DFT results

Crystal  Symmetry  System  Theory  A(¹³C) principal value (smallest in magnitude) [MHz]  ¹³C hyperfine tensor eigenvalue with the second-largest absolute value [MHz]  Largest-magnitude principal value of the ¹³C hyperfine tensor [MHz]  Core-polarization correction to the ¹³C Fermi-contact hyperfine coupling [MHz]
4H-SiC  P6_3mc, no. 186  S substitutional on Si, 4H polytype, charge -1, spin 1/2, on the quasi-cubic site of Si, about Cs symmetry, nucleus: C with 4 Si at 1.88 to 1.89 Å, 2.96 Å from the atom with the most spin, mean of 2 alike  hybrid DFT (HSE06)  20.4  20.5  21.4  0.58